## CrSi4P4 (P1), Pb_P center (site 1 of 4), site fraction 1/16
TASK results
DOS within ~0.4 eV of E_F: 0.159 states/eV per atom
total magnetic moment per cell: 8.997 Bohr magnetons
maximum atom-resolved spin moment: 2.825 Bohr magnetons

## Sc3AsTe (P21/m)
r²SCAN results
mean atomic volume: 23 Å3/atom

## BaSiF6 (Fm-3m), (110) surface, 12.1 Å film
r2SCAN+D4 results
calculated minimum direct band gap: 6.060 eV

## L12 Ni3Ge, Mn_Ge center, site fraction 1/8
r²SCAN results
substitution energy: 0.5 eV

## HfZr2N (Immm), (0 1 0) facet, thickness t = 6.6 Å
r²SCAN results
DOS within ~0.2 eV of E_F: 0.730 states/eV per atom

## NbCo4Al (F-43m), Cd_Al center, site fraction 1/4
r²SCAN results
a-axis length: 6.721 Å
mean dopant-site bond length (CN = 16): 2.841 Å
relative change in volume per atom: 1.460 %

## Ca2RhAl3 (P63/mmc), (10-10) facet, thickness t = 14.4 Å
r²SCAN results
DOS within ~0.2 eV of E_F: 0.525 states/eV per atom

## Pt8Ga (I4/mmm), Ni_Pt center (next to 2 Ga and 10 Pt), site fraction 1/24
SevenNet-l3i5 (machine-learned potential) results
substitution energy: 0.0 eV